First-principles data

We ran DD-RSH-CAM on tetragonal BCl [P4₂/nmc, No. 137] (under 2 GPa pressure) and found that its calculated smallest direct gap is 5.643 eV.

When tetragonal NiCaGeSi₂ [I4mm, No. 107] is calculated with DFT (LDA), the density of states N(E) averaged over approximately E_F ± 0.2 eV is 0.274 states/eV per atom.

When tetragonal Cd₄SbAsI₂ [I4̄, No. 82] is calculated with AM05, the atomic volume is 35.6 Å3/atom.

We ran HISS on tetragonal AlZnPdRh [P4mm, No. 99] (under 12 GPa pressure) and found that its calculated electronic band gap is 0.00 eV.

When Sr2PtZn [R3m] is calculated with DFT-PBEsol, the elastic stiffness coefficient c13 is 11.78 GPa, the elastic stiffness coefficient c33 is 27.61 GPa, the elastic stiffness coefficient c44 is 6.11 GPa, the direction-averaged ω_p is 3.614 eV, the intraband plasma energy for polarisation parallel to the basal plane is 3.615 eV and the ħω_p,c is 3.611 eV.

We ran rev-vdW-DF2 on WTe2 [R3m] and found that its atomic volume is 25.8 Å3/atom.

We ran MACE-MPA-0 (machine-learned potential) on tetragonal W₃Nb₂V [P4/mmm, No. 123] and found that its ΔE_f is -0.04 eV per atom.

When monoclinic ordered Sn₀.₅Ge₀.₂₅Si₀.₂₅ [Cm, No. 8] is calculated with DFT-PBEsol, the lowest zone-center optical phonon frequency (negative if imaginary) is 38.80 cm⁻¹, the electron-phonon mass enhancement parameter λ is 0.708 and the mean free path of electrons at room temperature is 7.933 nm.